DFT results

NaPbCoH6 [Cm] by RPA@r²SCAN (remark: doubtful: it includes the strain energy of another functional's geometry) → energy of formation 0.08 eV/atom
B4 magnesium sulphide by RPA@r²SCAN → energy of formation -1.79 eV/atom; vs experiment: MgS (rock-salt, Fm-3m): formation enthalpy -351 kJ/mol (298 K)
Sc4MgZnGa2 [P4/mmm] by DFT (PBEsol) → energy of formation -0.46 eV/atom
Co3AuN [P-4m2] by DFT (r2SCAN) (remark: not the ground state; doubtful: it includes the strain energy of another functional's geometry) → energy of formation 0.17 eV/atom
Li2HgSnS2Te2 [Ama2] by DFT (r2SCAN) → energy of formation -0.62 eV/atom
La3Co2Sn7 [Cmmm] by DFT (r2SCAN) (remark: doubtful: it includes the strain energy of another functional's geometry) → energy of formation -0.56 eV/atom
LaZrNbO6 [P-31c] by WC (remark: doubtful: it includes the strain energy of another functional's geometry) → energy of formation -3.26 eV/atom
Ta2MoCrN4 [P-6m2] by DFT (PBEsol) → energy of formation -0.82 eV/atom